DFT results

When a neutral Mo vacancy in Li3MoO3F3 (space group R3) (40-atom cell) is calculated with DFT (r2SCAN), the mean outward shift of the defect site's first shell of neighbours is -0.702 Å and the largest shift of a host atom is 0.773 Å.

When the (110) face of Rh₄PdAl₅ (space group P4/mmm) (4.2 Å film) is calculated with SevenNet-0 (machine-learned potential), the surface energy is 1.70 J/m².

When neutral C at an interstitial site (Cᵢ) in Ca₃PdGe₃ (space group Cmcm) (28-atom cell, from the pure elements) is calculated with r2SCAN+D3(BJ) (remark: doubtful: it includes the strain energy of another functional's geometry), the formation energy is 2.08 eV.

We ran rev-vdW-DF2 on Zn replacing Al (Zn_Al) (site 2 of 8) in Zr₃NbAl₁₂ (space group P4mm) (1 in 24) and found that its density of states within about 0.4 eV of the Fermi level is 0.289 states/eV per atom.

When the (110) surface of MgAgP (space group F-43m) (4.3 Å film) is calculated with DFT-PBEsol, the electron affinity is 3.70 eV.

When a neutral Zn-on-Te antisite (next to 1 Be and 3 Zn) in BeZnTe2 (space group P3m1) (36-atom cell) is calculated with DFT-PBEsol (remark: doubtful), the computed widest gap near the Fermi level is 0.352 eV.

When Mn replacing Co (Mn_Co) in CoSnF₆ (space group R-3) (1 in 4) is calculated with mTASK, the net spin moment of the cell is 14 μB and the largest spin moment on one atom is 4.746 μB.

When a neutral C-on-N antisite defect (C_N) (next to 6 Hf) in Hf₃Zr₂CN₄ (space group C2/m) (30-atom cell) is calculated with hybrid DFT (HSE06), the density of states within about 0.4 eV of the Fermi level is 0.214 states/eV per atom.